Computed values

r²SCAN run on Pt4Mg8B (space group Fd-3m, #227) finished: net magnetic moment μ = 0.00 Bohr magnetons per atom
r²SCAN+rVV10 run on 1T-HfTe2 (space group P-3m1) finished: net magnetic moment μ = 0.00 Bohr magnetons per atom
r²SCAN run on LiKS (space group P4/nmm, #129) finished: net magnetic moment μ = 0.00 Bohr magnetons per atom
GGA-PBE run on Cd3Zr (space group Pm-3m, #221) finished: net magnetic moment μ = 0.00 Bohr magnetons per atom
r²SCAN run on Na2ZnCl4 (space group Pnma) finished: net magnetic moment μ = 0.00 Bohr magnetons per atom
r²SCAN run on SiS2 (space group C2, #5) finished: net magnetic moment μ = 0.00 Bohr magnetons per atom
r²SCAN run on NbSBr (space group R3m, #160) finished: net magnetic moment μ = 0.00 Bohr magnetons per atom
r²SCAN run on SnY2 (space group P6_3/mmc, #194) finished: net magnetic moment μ = 0.58 Bohr magnetons per atom
HSE06+D3 run on tetragonal BiOCl (space group P4/nmm, #129) finished: net magnetic moment μ = 0.00 Bohr magnetons per atom
r²SCAN run on aragonite-type LaBO3 finished: net magnetic moment μ = 0.00 Bohr magnetons per atom
r²SCAN run on HfCu2GeS4 (space group Cm, #8) finished: net magnetic moment μ = 0.00 Bohr magnetons per atom
r²SCAN+rVV10 run on SrOsO5 (space group Pbcm) finished: net magnetic moment μ = 0.00 Bohr magnetons per atom
r²SCAN+rVV10 run on AgPdMg2 (space group P4/mmm, #123) finished: net magnetic moment μ = 0.00 Bohr magnetons per atom
r²SCAN+rVV10 run on KLaBe3O5 (space group P321) finished: net magnetic moment μ = 0.00 Bohr magnetons per atom
r²SCAN run on Pt3PrB (space group P4mm, #99) (remark: 4f moments left out) finished: net magnetic moment μ = 0.00 Bohr magnetons per atom
r²SCAN run on WUB4 (space group Cmmm, #65) finished: net magnetic moment μ = 0.00 Bohr magnetons per atom
r²SCAN run on AlZnK3O4 (space group I222, #23) finished: net magnetic moment μ = 0.00 Bohr magnetons per atom
r²SCAN run on ZnIr2Se4 (space group Fd-3m) finished: net magnetic moment μ = 0.00 Bohr magnetons per atom
r²SCAN run on Na3POS3 (space group Cmc21) finished: net magnetic moment μ = 0.00 Bohr magnetons per atom
r²SCAN+rVV10 run on LaTeCl (space group Pnma, #62) finished: net magnetic moment μ = 0.00 Bohr magnetons per atom
r²SCAN+rVV10 run on Pb3Pt2 (space group P-3m1, #164) finished: net magnetic moment μ = 0.00 Bohr magnetons per atom
r²SCAN run on sodalite-type Al6Ca4O12Te finished: net magnetic moment μ = 0.00 Bohr magnetons per atom
r²SCAN run on Cu2CsCl3 (space group Cmcm, #63) finished: net magnetic moment μ = 0.00 Bohr magnetons per atom
r²SCAN run on Au3O (space group P63/m) finished: net magnetic moment μ = 0.00 Bohr magnetons per atom
r²SCAN+rVV10 run on Hf2RbN3 (space group P-3m1, #164) finished: net magnetic moment μ = 0.00 Bohr magnetons per atom
r²SCAN+rVV10 run on cubic antiperovskite BiBa3N finished: net magnetic moment μ = 0.00 Bohr magnetons per atom
r²SCAN+rVV10 run on Ni3Co5Th8Yb2 (space group Pmm2, #25) finished: net magnetic moment μ = 0.00 Bohr magnetons per atom
r²SCAN run on Ag2CdBr4 (space group Imma) finished: net magnetic moment μ = 0.00 Bohr magnetons per atom
r²SCAN+rVV10 run on Be4LaCsN4 (space group P4/mcc, #124) finished: net magnetic moment μ = 0.00 Bohr magnetons per atom
r²SCAN run on Li5HO2 (space group Imm2, #44) finished: net magnetic moment μ = 0.00 Bohr magnetons per atom
r²SCAN run on Bi2CeCaO6 (space group P2/m, #10) finished: net magnetic moment μ = 0.00 Bohr magnetons per atom
r²SCAN+rVV10 run on La3SbAs2 (space group P-3m1, #164) finished: net magnetic moment μ = 0.00 Bohr magnetons per atom